Calculated properties

| Formula | Space group | System | Method | Remark | Result |
|---|---|---|---|---|---|
| ZrN | Fm-3m | under a constant hydrostatic pressure of 8 GPa, in shear on (110) along [1-10], other stresses relaxed, stress and strain counted from the hydrostatic state | DFT-r2SCAN | - | ΔH<sub>strain</sub> at 1.4% shear strain 1.7 meV per atom; ΔH<sub>strain</sub> at 3.5% shear strain 10.8 meV per atom; ΔH<sub>strain</sub> at 7% shear strain 43.2 meV per atom; ΔH<sub>strain</sub> at 10.5% shear strain 95.4 meV per atom |
| one F atom on free-standing graphene with a four-atom hole (one C and its three neighbours) whose 6 rim atoms each carry one H | - | - | transition-state theory on r2SCAN+rVV10 | not checked against measurements; only between two bound sites, not for getting free; leaving the opening costs more; rough, by a factor of ten or more; no tunnelling | log₁₀(k/s⁻¹) for through-sheet barrier crossing from the landing site at 25 °C 1.4; decadic log of the Arrhenius prefactor (s⁻¹) for penetration from where it lands at 25 °C 13.4; log₁₀(k/s⁻¹) for through-sheet barrier crossing from the landing site at 400 °C 7.9; decadic log of the Arrhenius prefactor (s⁻¹) for penetration from where it lands at 400 °C 13.3 |
| monoclinic HfO<sub>2</sub> | - | calcium–fluorine complex (Ca<sub>Hf</sub>–F<sub>i</sub>), charge -3, atom: F with 2 Hf at 2.20 to 2.21 Å, 7 O at 2.35 to 2.73 Å and 1 Ca at 2.47 Å, part of the defect | r2SCAN ΔSCF | such values missed their lab check, which had only other elements | F 1s core-level shift with respect to F_O in the +1 charge state -2.57 eV; initial-state F 1s binding-energy shift with respect to the F_O defect with charge +1 -2.46 eV; final-state contribution to the F 1s core-level shift relative to F on the O site in charge state +1 -0.11 eV |
| Ge(100)-(2×1), with one Cl on each dimer atom | - | recoil ejection of GeCl from the surface, kick 25° from the outward normal at a random open azimuth to the group GeCl as a whole, which has 3 Ge-Ge bonds to the surface and whose Ge lies 2.03 Å below the highest atom, 1.28 nm² cell at 0 K | RPBE on r2SCAN geometries | the same calculation in r2SCAN missed its lab check on differences between elements' cohesive energies | neutral GeCl removal energy at frozen geometry 3.73 eV |
| H<sub>2</sub>_ads → 2 H_ads on Rh(211) (CH<sub>2</sub>CHCH<sub>2</sub> precoverage = 2.8 nm⁻²) | - | 1.07 nm² cell | rev-vdW-DF2 | this method missed its lab check on clean surfaces' barriers; an adsorbed state may be short-lived; it may split as it lands; the barrier may be too high, as the path starts above the reactants' lowest state | activation barrier relative to the adsorbed reactant 0.29 eV |
| [CH<sub>3</sub>][N]1[Si]2[N]([CH<sub>3</sub>])[C]12[CH<sub>3</sub>]* → cyclo[C(CH<sub>3</sub>)N(CH<sub>3</sub>)SiN(CH<sub>3</sub>)]* step at the Ni(111) surface | - | - | harmonic transition-state theory on r2SCAN+rVV10//rev-vdW-DF2 | the same calculation in rev-vdW-DF2 missed its lab check on barriers; an earlier saddle may be higher; further bonds break past the saddle | decadic logarithm of the forward rate coefficient in s⁻¹ at 200 °C 2.0; decadic logarithm of the forward rate coefficient in s⁻¹ at 300 °C 3.3; decadic logarithm of the forward rate coefficient in s⁻¹ at 400 °C 4.2; log10(k<sub>rev</sub>/s⁻¹) at 300 °C 9.7 |
| O vacancy with added N near the interface of orthorhombic Hf<sub>0.5</sub>Zr<sub>0.5</sub>O<sub>2</sub>(100) on amorphous Al<sub>2</sub>O<sub>3</sub> | - | 0.7 Å into the amorphous Al2O3 from interface 1 | DFT-HSE06 | one site in one model; a metastable level; this method missed its lab check | trap level E<sub>t</sub>(0/-1) referenced to E<sub>V</sub> of orthorhombic Hf<sub>0.5</sub>Zr<sub>0.5</sub>O<sub>2</sub> 2.41 eV |
| a-ZrO<sub>2</sub>/a-Al<sub>2</sub>O<sub>3</sub> stack | - | O atom (bonded to 3 Al at 1.74 to 1.85 Å; 2.4 Å from the defect's centre; 3.0 Å into the amorphous Al2O3 from the interface) at an O vacancy (charge 0; 2.0 Å into the amorphous Al2O3 from the interface) in a stack | r2SCAN ΔSCF on HSE06 geometries | atoms' shifts narrowly missed their lab check; one small model of the interface; includes this model's interface dipole | ΔE<sub>B</sub>(O 1s) referenced to the average line position inside the a-ZrO<sub>2</sub> layer without the defect 0.88 eV |
| the transition state of the gas-phase protolysis Ir(hfac)(CO)2 + N2H4 → Ir(NH2NH)(CO)2 + Hhfac | - | singlet path, step 2 of 2; Hhfac: hexafluoroacetylacetone (enol), hfac: hexafluoroacetylacetonate | ωB97X-D3(BJ) | - | Ir–O separation for the bond that undergoes scission in the reaction 3.52 Å; Mayer bond index of the Ir-O bond that the reaction cleaves 0.00; H–N separation for the bond that undergoes scission in the reaction 1.34 Å; Mayer bond index of the H-N bond that the reaction cleaves 0.40; r_Ir–N (bond formed during the reaction) 2.05 Å; bond order (Mayer) of the Ir–N bond formed on going from reactants to products 1.16 |
| ALD surface step BH<sub>3</sub>* + Cl* → BH<sub>2</sub>* + HCl* on Ru(0001) with 5.9 nm⁻² of preadsorbed Cl | - | 1.02 nm² cell | harmonic transition-state theory on r2SCAN+rVV10//rev-vdW-DF2 | the same calculation in rev-vdW-DF2 missed its lab check on clean surfaces' barriers | 200 °C forward rate constant per site at unit coverages, log10(k/s⁻¹) -4.8; 300 °C forward rate constant per site at unit coverages, log10(k/s⁻¹) -1.7; 400 °C forward rate constant per site at unit coverages, log10(k/s⁻¹) 0.5; log10 of the reverse reaction rate per site in s⁻¹ at unit coverages and 300 °C 3.9 |
| clean GaAs(110) | - | reaction Sb(CH3)3(g) → Sb(CH3)2* + CH3* (dissociative adsorption; Sb(CH3)2 goes to the As atom and CH3 to the Ga atom) at two bonded surface atoms (bare Ga and bare As), 1.35 nm² cell | transition-state theory on rev-vdW-DF2//r2SCAN+rVV10 | r2SCAN+rVV10 missed its lab check on barriers; a higher saddle may lie on the way | log10 of the rate in s⁻¹ per unoccupied site for gas-phase reactant at 1 Torr crossing the barrier at 400 °C -6.1; log10 of the rate in s⁻¹ per unoccupied site for gas-phase reactant at 1 Torr crossing the barrier at 550 °C -4.8; log10 of the rate in s⁻¹ per unoccupied site for gas-phase reactant at 1 Torr crossing the barrier at 700 °C -3.9; log10(k/s⁻¹) from the adsorbed state at 400 °C 0.1; log10(k/s⁻¹) from the adsorbed state at 550 °C 2.4; log10(k/s⁻¹) from the adsorbed state at 700 °C 4.0 |
| attack of the HO<sub>2</sub>⁻ anion on the Si-N bond of the silicon nitride model cluster Si(NHSiH<sub>3</sub>)<sub>2</sub>(NH<sub>2</sub>)-NH<sub>2</sub> in aqueous solution, cleaving it with the O-O bond of the anion preserved | - | 3 further explicit waters, etchant at 1 mol/L, associative path | LC-ωPBE-D3(BJ)/SMD//B3LYP-D4 | this method missed its lab check; ωB97M-V's Si-N barriers are far below those from measured etch rates | overall free-energy barrier ΔG‡ (25 °C, largest climb from the reactants or any earlier minimum) 37.9 kJ/mol; log10 of the Eyring rate constant per bond (s⁻¹) at 25 °C and 1 M etchant 6.2 |